formula; space group; system; theory; remark; result
AsTeSe4; C2/m; -; r2SCAN+rVV10; -; theoretical band-gap energy 0.00 eV
K3Na2SnP3; Cmce; point defect Na_{Sn}, growth conditions most conducive to defect formation; r2SCAN+rVV10 with HSE06 band edges; further charges may be stable; formation energy for E_F in the middle of the band gap 1.60 eV
barium hydride nitride (Ba2NH); R-3m; point defect V_{N}; r2SCAN with HSE06 band edges; further charges may be stable; "number of unpaired electrons in the +3 charge state 0.00; number of unpaired electrons in the +2 charge state 1; number of unpaired electrons in the +1 charge state 0.00"
ZnRuO4(110) surface; P2/c; terminated by 2 O over ZnRu; r2SCAN; -; vacuum work function 6.08 eV